Calculated properties

3C-carborundum (F-43m, No. 216), Cl_i, in the q = +1 charge state | r2SCAN | chlorine–silicon separation for the 2nd to 3rd closest neighbouring silicon atoms: 2.40 Å | Cl–Si stretching force constant for the 2nd to 3rd nearest Si atoms: 5.2 eV/Å²